Calculations on vacancy-compensated HfO2:Y (space group P42/nmc, 12.5 at.% Y on a cation basis, 3.12% of O sites empty, dopants successively filling neighboring cation planes ⊥ b of the polar phase) (Hf28Y4O62 supercell, zero stress) with r2SCAN (remark: the same calculation in r2SCAN+rVV10 missed its lab check; the tetragonal cell is distorted, and is tetragonal only on average) yield an energy referenced to the polar Pca21 structure of 2.3 meV per formula unit. Calculations on the antipolar Pbca phase of ZrO2 with Ca and W substituted on 3.12% and 3.12% of the cation sites, respectively (fully relaxed, single Zr30CaWO64 SQS) with HSE06 on r2SCAN+rVV10 geometries (remark: not checked against measurements) yield an energy referenced to the polar Pca21 structure of -7.3 meV per formula unit. With HSE06 on r2SCAN+rVV10 geometries, we obtain for antipolar orthorhombic (Pbca) ZrO2 with Y on 6.25% of the cation sites and Mo on 3.12% of the cation sites (stress-free, one quasi-random Zr29Y2MoO64 cell) (remark: not checked against measurements) an energy referenced to the polar Pca21 structure of -5.3 meV per formula unit. With PBEsol, we obtain for europium-doped tetragonal ZrO2 (space group P42/nmc) with Eu on 12.5% of its cation sites and compensating vacancies on 3.12% of its O sites (fully relaxed, single Zr28Eu4O62 SQS) (remark: the same calculation in r2SCAN+rVV10 missed its lab check; a more distorted form of the stress-free polar phase is lower) an energy referenced to the polar Pca21 structure of -50.3 meV per formula unit. Calculations on monoclinic (P21/c) ZrO2 with La on 6.25% of the cation sites and Cl on 3.12% of the anion sites (stress-free, one quasi-random Zr30La2O62Cl2 cell) with r2SCAN+rVV10 (remark: not checked against measurements) yield an energy referenced to the polar Pca21 structure of -33.0 meV per formula unit. Calculations on germanium and titanium co-doped Hf0.5Zr0.5O2, monoclinic P21/c polymorph, 6.25% and 6.25% of cation sites respectively (fully relaxed, single Hf14Zr14Ge2Ti2O64 SQS) with LDA (remark: not checked against measurements) yield an energy referenced to the polar Pca21 structure of -37.7 meV per formula unit. With PBEsol, we obtain for antipolar orthorhombic Pbca HfO2 with a thulium cation fraction of 6.25% and a compensating oxygen-vacancy concentration of 1.56% of O sites (fully relaxed, single Hf30Tm2O63 SQS) (remark: not checked against measurements) an energy referenced to the polar Pca21 structure of -10.7 meV per formula unit. With LDA, we obtain for antipolar orthorhombic Pbca Hf0.5Zr0.5O2 with a holmium cation fraction of 12.5% and a compensating oxygen-vacancy concentration of 3.12% of O sites (fully relaxed, single Hf14Zr14Ho4O62 SQS) (remark: not checked against measurements) an energy referenced to the polar Pca21 structure of 0.0 meV per formula unit.